Crystal; Space group; System; Theory; Remark; ⁶⁷Zn Fermi contact parameter a [MHz]; ⁶⁷Zn anisotropic hyperfine constant b (A∥ = a + 2b) [MHz]
IGZO; P2/m; F in an interstitial position next to W at the In position, Ga and Zn ordered in rows, charge +1, spin 1/2, on the In site with 6 O at a mean 2.19 Å, about Cs symmetry, nucleus: Zn with 4 O at 1.96 to 2.05 Å, 3.52 Å from the atom with the most spin, mean of 2 alike; HSE06; "sensitive to the k-mesh; the isotropic part lacks core polarization"; 1.81; 0.14
wurtzite zinc oxide; -; Sn at the Zn position next to Mg at the Zn position, charge +1, spin 1/2, about Cs symmetry, nucleus: Zn with 4 O at 1.94 to 2.04 Å, 3.31 Å from the atom with the most spin, mean of 2 alike; r2SCAN on HSE06 geometries; "probably depends on the cell's size; the isotropic part lacks core polarization"; 17.9; 0.20
wurtzite aluminum nitride; -; Zn at the Al position, charge 0, spin 1/2, about C3v symmetry, nucleus: Zn with 4 N at 1.97 to 2.23 Å, part of the defect, 2.23 Å from the atom with the most spin; HSE06; the isotropic part lacks core polarization; -49.7; 8.65
rutile tin dioxide; -; Zn at the Sn position next to N at the O position, charge 0, spin 1/2, about C1 symmetry, nucleus: Zn with 5 O at 1.92 to 2.22 Å, part of the defect, 2.46 Å from the atom with the most spin; r2SCAN on HSE06 geometries; the isotropic part lacks core polarization; -9.71; -2.41
diamond cubic silicon; Fd-3m; Zn substitutional next to a Bi substitutional, charge 0, spin 1/2, about Cs symmetry, nucleus: Zn with 3 Si at 2.33 to 2.44 Å and 1 Bi at 2.66 Å, part of the defect, 2.44 Å from the atom with the most spin; r2SCAN on HSE06 geometries; "probably depends on the cell's size; the isotropic part lacks core polarization"; -13.9; 8.60
wurtzite gallium nitride; -; Zn at the Ga position next to As at the N position, charge 0, spin 1/2, about Cs symmetry, nucleus: Zn with 3 N at 1.96 Å and 1 As at 2.37 Å, part of the defect, 2.37 Å from the atom with the most spin; PBEsol on HSE06 geometries; the isotropic part lacks core polarization; -14.2; 11.5
sapphire (alumina); -; Zn at the Al position next to C at the Al position, charge +3, spin 3/2, about C3 symmetry, nucleus: Zn with 3 O at 1.88 Å, part of the defect, 5.19 Å from the atom with the most spin; HSE06; "a state with opposed spins is lower; the ground state is unsure; the isotropic part lacks core polarization"; 0.04; 0.03
zinc-blende gallium phosphide; -; Zn at the Ga position next to Zn at the Ga position, charge -1, spin 1/2, about C2v symmetry, nucleus: Zn with 4 P at 2.35 to 2.39 Å, part of the defect, 2.39 Å from the atom with the most spin, mean of 2 alike; PBEsol on HSE06 geometries; "probably depends on the cell's size; the isotropic part lacks core polarization"; -4.53; 2.52
bixbyite indium oxide; Ia-3; F in an interstitial position next to Zn at the In position, charge -1, spin 1/2, on the In site with 6 O at a mean 2.18 Å, about C1 symmetry, nucleus: Zn with 6 O at 2.01 to 2.28 Å, part of the defect, 2.01 Å from the atom with the most spin; PBEsol on HSE06 geometries; the isotropic part lacks core polarization; -18.4; 2.65